At the transition-state theory on HSE06-D3(BJ)//r2SCAN+rVV10 level, the reaction O-H* + HfCl4 → O-HfCl3* + HCl at a full inhibitor layer of trichloro(propyl)silane (bound by Si(nPr)Cl3 + H* → SiC3H7Cl2* + HCl; 2.5 per nm²), less one molecule per cell, on amorphous HfO2 with 6.7 OH per 100 Å² of surface (1.19 nm² cell, gas at 10 Pa) (remark: not checked against measurements; one patch of a glass that a learned potential made; with estimated vibrations) shows a lg(r_net / s⁻¹) per site, competing pathways excluded, T = 150 °C of 1.4, a lg(r_net / s⁻¹) per site, competing pathways excluded, T = 250 °C of 3.5 and a lg(r_net / s⁻¹) per site, competing pathways excluded, T = 350 °C of 4.0. According to transition-state theory on optB88-vdW//r2SCAN+rVV10, the reaction [C9H15N2]* + Ru(tmm)(CO)3 → [C9H15N2]Ru(tmm)(CO)2* + CO (Ru(tmm)(CO)3 = tricarbonyl(trimethylenemethane)ruthenium) at a full inhibitor layer of 1,3-diisopropylimidazol-2-ylidene (bound by IiPr → C9H15N2* + ½ H2; 1.7 per nm²) on bare TiN(100) slab (1.78 nm² cell, gas at 10 Pa) (remark: not checked against measurements; from a constrained structure, not a true saddle; its electronic state is in doubt; the final products' energy is unknown; with estimated vibrations) has a lg(r_net / s⁻¹) per site, competing pathways excluded, T = 150 °C of -45.7, a lg(r_net / s⁻¹) per site, competing pathways excluded, T = 250 °C of -37.4 and a lg(r_net / s⁻¹) per site, competing pathways excluded, T = 350 °C of -31.8. At the transition-state theory on HSE06-D3(BJ)//r2SCAN+rVV10 level, the reaction O-[C3H9Si]* + Mn(iPr-amd)2 → O-Mn(iPr-amd)* + [C3H9Si]iPr-amd (Mn(iPr-amd)2 = bis(N,N'-diisopropylacetamidinato)manganese) at a full inhibitor layer of (dimethylamino)trimethylsilane (bound by SiMe3(NMe2) + H* → SiC3H9* + C2H7N; 0.7 per nm²) on model SiOCH: methylated a-SiO2, 2.8 Si-CH3 nm⁻², 1.4 OH nm⁻² (1.45 nm² cell, gas at 10 Pa) (remark: not checked against measurements; one patch of a glass that a learned potential made; the slab may have a lower form; with estimated vibrations) shows a lg(r_net / s⁻¹) per site, competing pathways excluded, T = 150 °C of -21.9, a lg(r_net / s⁻¹) per site, competing pathways excluded, T = 250 °C of -19.1 and a lg(r_net / s⁻¹) per site, competing pathways excluded, T = 350 °C of -17.1. According to transition-state theory on r2SCAN+rVV10, the reaction HfCp(NMe2)3 → C11H22HfN3* + H* (by C-H scission; HfCp(NMe2)3 = (cyclopentadienyl)tris(dimethylamido)hafnium) at a full inhibitor layer of (dimethylamino)dimethyl(octyl)silane (bound by SiMe2(nOct)(NMe2) → SiC12H28N* + ½ H2; 1.9 per nm²), less one molecule per cell, on bare ruthenium(0001) (1.57 nm² cell, gas at 10 Pa) (remark: not checked against measurements; assumes that the H is carried off; the reference layer relaxed to a lower form; with estimated vibrations) has a lg(r_net / s⁻¹) per site, competing pathways excluded, T = 150 °C of -2.2, a lg(r_net / s⁻¹) per site, competing pathways excluded, T = 250 °C of -2.4 and a lg(r_net / s⁻¹) per site, competing pathways excluded, T = 350 °C of -3.1. According to transition-state theory on r2SCAN+rVV10, the reaction WF6 → WF5* + F* at a full inhibitor layer of butanethiol (bound by BuSH → C4H9S* + ½ H2; 6.1 per nm²), less one molecule per cell, on bare tungsten(110) (1.48 nm² cell, gas at 10 Pa) (remark: not checked against measurements; a lower path may exist; from a constrained structure, not a true saddle; the inhibitors move aside, over an unknown barrier; the product can fall back, so it assumes a further step that takes 1 s; the reference layer relaxed to a lower form; the top may be a constrained point on the way into the layer; with estimated vibrations) has a lg(r_net / s⁻¹) per site, competing pathways excluded, T = 250 °C of 3.6, a lg(r_net / s⁻¹) per site, competing pathways excluded, T = 400 °C of 4.0 and a lg(r_net / s⁻¹) per site, competing pathways excluded, T = 550 °C of 2.2. According to transition-state theory on r2SCAN+rVV10, the reaction Ru(acac)3 → Ru(acac)2* + acac* (Ru(acac)3 = tris(acetylacetonato)ruthenium) on bare copper(111) (1.48 nm² cell, gas at 10 Pa) (remark: this method missed its lab check on sticking probabilities; a lower, reacted state exists; the product can fall back, so it assumes a further step that takes 1 s; the saddle may be that of another motion) has a lg(r_net / s⁻¹) per site, competing pathways excluded, T = 150 °C of 3.9, a lg(r_net / s⁻¹) per site, competing pathways excluded, T = 250 °C of 0.7, a lg(r_net / s⁻¹) per site, competing pathways excluded, T = 350 °C of -1.7 and a lg(r_net / s⁻¹) per site, competing pathways excluded, T = 450 °C of -3.5. At the transition-state theory on optB88-vdW//r2SCAN+rVV10 level, the reaction AlCl3 → AlCl2* + Cl* at a full inhibitor layer of (dimethylamino)trimethylsilane (bound by SiMe3(NMe2) → SiC5H14N* + ½ H2; 2.0 per nm²) on bare molybdenum(110) (1.54 nm² cell, gas at 10 Pa) (remark: not checked against measurements; a higher saddle may lie on the way; other bonds change too; the inhibitors move aside, over an unknown barrier; with estimated vibrations) shows a lg(r_net / s⁻¹) per site, competing pathways excluded, T = 150 °C of 4.3, a lg(r_net / s⁻¹) per site, competing pathways excluded, T = 250 °C of 4.3 and a lg(r_net / s⁻¹) per site, competing pathways excluded, T = 350 °C of 4.2. At the transition-state theory on r2SCAN+rVV10 level, the reaction Hf(NMe2)4 → Hf(NMe2)3* + NMe2* (Hf(NMe2)4 = tetrakis(dimethylamido)hafnium) at a full inhibitor layer of bis(dimethylamino)dimethylsilane (bound by SiMe2(NMe2)2 + H* → SiC4H12N* + C2H7N; 2.0 per nm²), less one molecule per cell, on amorphous MoO3 with 4.1 × 10¹⁴ OH/cm² (model of Mo native oxide) (1.46 nm² cell, gas at 10 Pa) (remark: not checked against measurements; from a constrained structure, not a true saddle; in the adsorbed product the ligand only bridges to the surface; no saddle was found; one patch of a glass that a learned potential made; the product can fall back, so it assumes a further step that takes 1 s; with estimated vibrations) shows a lg(r_net / s⁻¹) per site, competing pathways excluded, T = 150 °C of -2.8, a lg(r_net / s⁻¹) per site, competing pathways excluded, T = 250 °C of -2.2 and a lg(r_net / s⁻¹) per site, competing pathways excluded, T = 350 °C of -2.3. At the transition-state theory on HSE06-D3(BJ)//r2SCAN+rVV10 level, the reaction O-H* + Ru(C6H6)(chd) → O-Ru(C6H6)(chd·H)* (Ru(C6H6)(chd) = (benzene)(1,3-cyclohexadiene)ruthenium) on amorphous Al2O3 with 7.2 OH per 100 Å² of surface (1.11 nm² cell, gas at 10 Pa) (remark: r2SCAN+rVV10 missed its lab check on sticking probabilities; a lower path may exist; includes a surface proton's move; one patch of a glass that a learned potential made; other bonds change too; the product can fall back, so it assumes a further step that takes 1 s; the slab has a lower form) shows a lg(r_net / s⁻¹) per site, competing pathways excluded, T = 150 °C of -3.9, a lg(r_net / s⁻¹) per site, competing pathways excluded, T = 250 °C of -6.1, a lg(r_net / s⁻¹) per site, competing pathways excluded, T = 350 °C of -7.6 and a lg(r_net / s⁻¹) per site, competing pathways excluded, T = 450 °C of -8.6.